## reactant complex of the gas-phase abstraction Ti(CH3)2Cp2 + H → Ti(CH2)(CH3)Cp2 + H2, in the doublet electronic state
ωB97X-D3(BJ) results
ΔS(298 K, 1 bar) relative to separated reactants: -57.8 J/(mol K)
net charge of the first reactant fragment from Hirshfeld population analysis: -0.03 e
total spin population on the atoms of the first reactant: 0.04

## reaction AlH3(N(CH3)3)* → AlH2(N(CH3)3)* + H* on Ir(111) precovered with 2.5 Me-amd per nm², 1.61 nm² cell, Me-amd: N,N'-dimethylacetamidinate
RPBE//rev-vdW-DF2 results
transition-state level on the energy profile, with the gas-phase reactant as zero: -0.76 eV

## tetragonal TiBaO3 [P4mm], Gd_Ti
hybrid DFT (HSE06) results
remark: the perfect host is probably unstable at 0 K
minimum Gd–O interatomic distance in charge state +1: 2.18 Å
displacement of Gd from the lattice site in charge state +1: 0.10 Å
minimum Gd–O interatomic distance in charge state -1: 2.19 Å
displacement of Gd from the lattice site in charge state -1: 0.08 Å

## SnCu3 [Pmmn], D0ₐ-type (b < c < a), shear on the (001) plane in the [010] direction, all other stresses relaxed to zero
RPBE results
shear stress (true) at 1.4% applied shear strain: 0.62 GPa
shear stress (true) at 3.5% applied shear strain: 1.52 GPa
shear stress (true) at 7% applied shear strain: 2.89 GPa
shear stress (true) at 10.5% applied shear strain: 3.95 GPa
shear stress (true) at 12.2% applied shear strain: 4.22 GPa
shear stress (true) at 14% applied shear strain: 4.07 GPa

## GaN(10-10), with one OH on each top Ga and one H on each top N, after replacing 6.1 OH per nm² by Cl, 0.99 nm² cell
r2SCAN+rVV10 results
modification-induced vacuum level shift, measured against the potential deep inside the slab: 1.25 eV

## gaseous BMe2(AsH3), name: (arsine)dimethylboron
binary-encounter-Bethe (BEB) theory on Hartree-Fock orbitals with an ωB97M-V threshold results
remark: this method missed its lab check
peak electron-impact total ionization cross section (TICS): 13.8 Å²

## substitutional Zr on the Ta site in amorphous Ta39Al14N47, arithmetic mean over sites
RPBE on r2SCAN geometries results
remark: not checked against measurements; a learned potential made the glass; sites were chosen for an easy hop of the host's atom
binding energy of the solute–V_Ta pair at neighbouring sites (positive = bound): 0.08 eV
migration barrier into a neighboring Ta vacancy: 1.04 eV
Q − Q_self for the vacancy hop, with Ta as the self-diffusing atom (barrier difference less binding): -0.48 eV

## cubic Y2O3, Al_Y, charge +2, spin 1, on the Y site with 6 O at a mean 2.28 Å, about C2 symmetry, nucleus: Y with 6 O at 2.22 to 2.48 Å, 2.34 Å from the atom with the most spin, mean of 2 alike
PBEsol on HSE06 geometries results
spin-up minus spin-down electron count in the atom's Voronoi cell: -0.006 electrons

## anatase TiO2 supercell of 16 formula units with 1 B substituting for Ti and 1 F for O, lowest-energy configuration found, zero stress, space group P1, axes of the ideal anatase cell with a ≤ b
DFT-PBEsol results
remark: the same calculation in PBEsol on the r2SCAN+rVV10 structure missed its lab check
electronic dielectric constant along a: 6.41
high-frequency dielectric constant along b: 6.21
ε∞ along c: 5.99

## monoclinic HfO2, Nb_Hf-Sr_Hf associate, lowest formation energy configuration for each q
DD-r2SCAN results
remark: the pair may not be bound; the supercell may bias an open shell's anisotropy; not checked against measurements
lowest principal value of the defect elastic dipole, q = -3, Fermi energy at the valence-band maximum (expansion positive): 17.5 eV
middle eigenvalue of the elastic dipole tensor, charge state -3, EF at the valence band maximum (positive for lattice expansion): 21.4 eV
P_max(q = -3, EF = E_VBM), largest eigenvalue of the elastic dipole tensor (positive = expansion): 34.1 eV

## amorphous In-Zn-O with In:Zn = 1:1, Zn atom (bonded to 4 O; 3.90 Å from the defect) at interstitial H (charge -1; as H on metal; nearest metals Zn at 1.6 Å, Zn at 1.7 Å, In at 3.3 Å, Zn at 3.5 Å and In at 3.6 Å)
HSE06 on r2SCAN geometries results
remark: such values missed their lab check; a learned potential made the glass; usually not the lowest form at this charge
⁶⁷Zn quadrupolar coupling constant C_Q: 33.0 MHz

## TiN [Fm-3m], adsorbed atomic O on the (100) surface, unreconstructed vicinal (501), [010] step edges, 10.5 Å wide terraces, linear coverage of one O per 8.4 Å of step, step site with 1 foot Ti and 1 edge Ti neighbours
RPBE on rescaled PBEsol geometries results
remark: not checked against measurements; a single point with large forces left, so relaxing it would change the energy
E − E(most stable terrace site): -1.17 eV

## surface reaction cyclo[C(CH3)(NCH3)N(CH3)SiH]* -> cyclo[C(CH3)(NCH3)N(CH3)Si]* + H* on mixed Ni–Si-terminated NiSi(010) (cell setting with b < a < c)
RPBE//rev-vdW-DF2 results
remark: not checked against measurements; a bond is so stretched that an adsorbate may be little more than its pieces
ΔrE for separately adsorbed species: -0.23 eV

## the reaction HCOOH* → CHOH* + O* on Rh(111) precovered with 1.3 hfac per nm², 1.57 nm² cell, hfac: hexafluoroacetylacetonate
rev-vdW-DF2 results
remark: not checked against measurements
ΔrE for separately adsorbed species: 0.16 eV

## ZnGaInO4 [P2/m], Si_Ga-V_In associate, with cation order, In site, 6×O, ⟨d⟩ = 2.19 Å, m = 1 μB (q = +1), 2 μB (q = 0), metastable structures for q = +1 and q = 0
HISS + one-dimensional multiphonon theory with HSE06 coupling results
remark: the same atoms are lower as another defect; may be a broken-symmetry spin state; one charge is never the lowest (negative U); from an extrapolated curve; such values missed their lab check badly, and real capture can be far faster
σp(T = 300 K) for direct multiphonon capture of a hole at a defect of charge 0: 7e-16 cm²

## Pd in place of one Si atom 3.1 Å below the Ni-terminated δ-Ni2Si(100) surface, axes b < a < c
r2SCAN+rVV10 on rescaled rev-vdW-DF2 geometries results
remark: the same calculation in rev-vdW-DF2 missed its lab check on pure metals; the clean slab may be magnetic; a whole plane shifted sideways, so it may depend on the slab's size
energy to replace one silicon atom with palladium using the elemental solids as reservoirs: 2.50 eV